DFT results

substitutional Li on the Ta site in amorphous Ta2N, site-averaged / r2SCAN (remark: not checked against measurements; a learned potential made the glass; sites were chosen for an easy hop of the host's atom) / binding energy of the solute–V_Ta pair at neighbouring sites (positive = bound) 0.31 eV
substitutional Li on the Ta site in amorphous Ta4N5, site-averaged / PBEsol on r²SCAN geometries (remark: not checked against measurements; a learned potential made the glass; only 2 sites gave a value; sites were chosen for an easy hop of the host's atom) / binding energy of the solute–V_Ta pair at neighbouring sites (positive = bound) -0.60 eV
substitutional Al on the Ta site in amorphous Ta75Si25, site-averaged / PBEsol on r²SCAN geometries (remark: not checked against measurements; a learned potential made the glass; sites were chosen for an easy hop of the host's atom) / binding energy of the solute–V_Ta pair at neighbouring sites (positive = bound) 0.06 eV / migration barrier into a neighboring Ta vacancy 0.31 eV / activation energy offset from tantalum self-diffusion by vacancy hopping (migration energy difference minus vacancy binding energy) -0.19 eV
substitutional Cu on the Ta site in amorphous Ru37Ta37N26, site-averaged / PBEsol on r²SCAN geometries (remark: not checked against measurements; a learned potential made the glass; some hops don't start from their lowest state; some hops differ from the host atom's; only 2 sites gave a value; sites were chosen for an easy hop of the host's atom) / binding energy of the solute–V_Ta pair at neighbouring sites (positive = bound) -0.38 eV / activation energy offset from tantalum self-diffusion by vacancy hopping (migration energy difference minus vacancy binding energy) -0.86 eV